r²SCAN run on Li2TlLuO4 (space group I-4m2) finished: density = 8.08 g/cm³, energy above competing phases = 40 meV/atom, cohesive energy = 4.80 eV/atom
r2SCAN+rVV10 run on Sb2O3 (space group Pccn) finished: net moment = 0.00 μB per atom
r2SCAN+rVV10 run on cubic Rb2GeF6 finished: energy of formation = -3.04 eV per atom
r²SCAN run on NaLaMgWO6 (space group R3) finished: net moment = 0.00 μB per atom